Calculated properties

At the r2SCAN with HSE06 band edges level, a nitrogen dopant on an oxygen site (N_{O}) in B6Ca2O11 [P21/c, monoclinic] (reduced coordinates (0.11, 0.64, 0.03), position 4e) shows a charge-state transition level (0/−) referenced to the VBM of 2.40 eV and a charge-state transition level (0/−) under the CBM of 5.12 eV. At the HSE06 hybrid DFT level, a cadmium-site vacancy (V_{Cd}) in ordered CdTe0.2S0.8 [I-4m2, tetragonal] (reduced coordinates (0, 0, 0.19), position 4e) shows a charge-state transition level (2+/0) referenced to the VBM of 0.09 eV, a charge-state transition level (2+/0) under the CBM of 1.29 eV, a charge-state transition level (0/−) referenced to the VBM of 0.74 eV, a charge-state transition level (0/−) under the CBM of 0.64 eV, a charge-state transition level (−/2−) referenced to the VBM of 1.09 eV and a charge-state transition level (−/2−) under the CBM of 0.30 eV. According to r2SCAN with HSE06 band edges, a cadmium-site vacancy (V_{Cd}) in Ag2CdO4 [I41/a, tetragonal] (remark: further charges may be stable) has a charge-state transition level (2+/0) referenced to the VBM of 0.68 eV, a charge-state transition level (2+/0) under the CBM of 1.47 eV, a charge-state transition level (0/2−) referenced to the VBM of 1.03 eV and a charge-state transition level (0/2−) under the CBM of 1.12 eV. According to r2SCAN+rVV10 with HSE06 band edges, a scandium dopant on a zirconium site (Sc_{Zr}) in 1T-Se2Zr [P-3m1, trigonal] has a charge-state transition level (0/−) referenced to the VBM of 0.01 eV and a charge-state transition level (0/−) under the CBM of 0.96 eV. At the r2SCAN with HSE06 band edges level, O vacancy in HgCd2O3 [R-3m] (site 3b at 0 0 0.5) (remark: further charges may be stable) shows a charge-state transition level (2+/+) referenced to the VBM of 1.24 eV, a charge-state transition level (2+/+) under the CBM of 0.07 eV, a charge-state transition level (+/0) referenced to the VBM of 1.30 eV and a charge-state transition level (+/0) under the CBM of 0.02 eV. According to HSE06 hybrid DFT, In on Sn's site in SnB4O7 [Pmn21] has a charge-state transition level (+/0) referenced to the VBM of 1.36 eV, a charge-state transition level (+/0) under the CBM of 3.44 eV, a charge-state transition level (0/−) referenced to the VBM of 2.15 eV and a charge-state transition level (0/−) under the CBM of 2.64 eV. At the HSE06 hybrid DFT level, selenium on the aluminum site (Se_{Al}) in ordered AgAlTe0.5Se1.5 [C2, monoclinic] shows a charge-state transition level (+/0) referenced to the VBM of 0.61 eV, a charge-state transition level (+/0) under the CBM of 1.58 eV, a charge-state transition level (0/−) referenced to the VBM of 0.86 eV, a charge-state transition level (0/−) under the CBM of 1.34 eV, a charge-state transition level (−/3−) referenced to the VBM of 2.05 eV and a charge-state transition level (−/3−) under the CBM of 0.15 eV. According to HSE06 hybrid DFT, F on O's site in MoTeO6 [R-3] has a charge-state transition level (+/−) referenced to the VBM of 2.62 eV and a charge-state transition level (+/−) under the CBM of 0.25 eV. At the HSE06 hybrid DFT level, Cu vacancy in CuSbS3 [R-3] shows a charge-state transition level (0/−) referenced to the VBM of 0.76 eV and a charge-state transition level (0/−) under the CBM of 0.11 eV. At the HSE06 hybrid DFT level, an aluminum-site vacancy (V_{Al}) in AlO4Ta [C2/m, monoclinic] (remark: further charges may be stable) shows a charge-state transition level (+/−) referenced to the VBM of 1.67 eV, a charge-state transition level (+/−) under the CBM of 4.07 eV, a charge-state transition level (−/3−) referenced to the VBM of 2.22 eV and a charge-state transition level (−/3−) under the CBM of 3.52 eV. At the HSE06 hybrid DFT level, a native oxygen interstitial (O_{i}) in CsMo2O8Sc [P-3m1, trigonal] shows a charge-state transition level (−/2−) referenced to the VBM of 3.71 eV and a charge-state transition level (−/2−) under the CBM of 1.49 eV. According to HSE06 hybrid DFT, a sulfur-site vacancy (V_{S}) in ordered CuAlTe1.5S0.5 [C2, monoclinic] has a charge-state transition level (0/−) referenced to the VBM of 1.27 eV, a charge-state transition level (0/−) under the CBM of 0.79 eV, a charge-state transition level (−/2−) referenced to the VBM of 1.63 eV and a charge-state transition level (−/2−) under the CBM of 0.43 eV. At the HSE06 hybrid DFT level, an oxygen dopant on a fluorine site (O_{F}) in F5SrY [C2/c, monoclinic] (reduced coordinates (0, 0.88, 0.25), position 4e) shows a charge-state transition level (0/−) referenced to the VBM of 4.08 eV and a charge-state transition level (0/−) under the CBM of 5.41 eV. According to r2SCAN+rVV10 with HSE06 band edges, an oxygen dopant on a selenium site (O_{Se}) in GaSe [C2/m, monoclinic] (atomic position 4i: 0.34, 0, 0.32) has a charge-state transition level (0/2−) referenced to the VBM of 2.14 eV and a charge-state transition level (0/2−) under the CBM of 0.02 eV. According to HSE06 hybrid DFT, a selenium-site vacancy (V_{Se}) in ordered ZnTe0.5Se0.5 [I-42d, tetragonal] (remark: further charges may be stable) has a charge-state transition level (2+/0) referenced to the VBM of 1.03 eV, a charge-state transition level (2+/0) under the CBM of 1.25 eV, a charge-state transition level (0/2−) referenced to the VBM of 1.86 eV and a charge-state transition level (0/2−) under the CBM of 0.43 eV. According to HSE06 hybrid DFT, a cadmium-site vacancy (V_{Cd}) in ordered Cd0.5Zn0.5S [P-4m2, tetragonal] (remark: further charges may be stable) has a charge-state transition level (2+/0) referenced to the VBM of 0.69 eV, a charge-state transition level (2+/0) under the CBM of 1.85 eV, a charge-state transition level (0/2−) referenced to the VBM of 1.08 eV and a charge-state transition level (0/2−) under the CBM of 1.46 eV.